| formula | case | theory | remark | net spin moment (charge state -2) [μB] | shortest distance across the vacancy, In-In (charge state -2) [Å] | largest Hirshfeld spin of one atom, on In (charge state -2) [μB] |
|---|---|---|---|---|---|---|
| near-interface P vacancy, Al2O3 on In-terminated (001) InP | 1.9 Å into the InP from interface 2, the lower cation-terminated (001) face of InP against Al2O3, at a site bonded to 4 In | HSE | one site in one model | 1 | 3.13 | 0.21 |